Calculated properties

Crystal	Symmetry	Case	Method	Volume [Å³ per atom]
Zr2Si2TeSe	P4mm	-	PET-MAD-S 1.6 (machine-learned potential)	21
AlAg2BS4	I-4	-	DFT (PBEsol)	18
Zn2SeTe	P-4m2	+1.5% uniaxial strain along [001]	DFT-LDA	24
CsZn2	Imma	-	DFT (PBEsol)	36
TiSi3C4	P3m1	-	r2SCAN meta-GGA	11
BaPt3Ag2	P6/mmm	-	HSE06 hybrid DFT	20
ZnPb3Se2Te2	Amm2	-	DFT (PBEsol)	30
Cd5SeTe4	R3m	-	r2SCAN0	33
GeSn4S5	R-3m	-	DFT (PBEsol)	23
CuLaAs2	R-3m	-	r2SCAN meta-GGA	21
Ag3K3P2	R-3m	-	DFT-LDA	24
Hf2NbV5S12	P1	+3.6% biaxial strain in the (001) plane	r2SCAN meta-GGA	21